DFT results

(0001)-oriented RhCu2 surface (P-3m1, #164), 18.8 Å film | HSE12s (remark: doubtful) | electron work function: 4.67 eV
PtO2 (Pa-3), (111) surface, 8.5 Å film | rMS-RPBEl | electron work function: 6.47 eV
(110)-oriented Y2ZrAs3 surface (I4/mmm, #139), 11.2 Å film | mBEEF | electron work function: 3.57 eV
Sc4Ni5Zn (P4/mmm), (110) surface, 4.4 Å film | r²SCAN | electron work function: 3.54 eV
LaTe2S (Cmcm), sheet, 2 layers | MS0 (remark: doubtful) | electron work function: 4.86 eV
IrCuZnGa, (100)-oriented film, about 10 Å thick, with Ag for the outermost Cu | LDA | electron work function: 4.63 eV
(100)-oriented Ni3CuAl2 surface (Cmmm, #65), 5.2 Å film | PBEsol | electron work function: 4.61 eV
(010)-oriented Au3Sn2Bi surface (P21/m, #11), 4.2 Å film | HSE06 | electron work function: 4.34 eV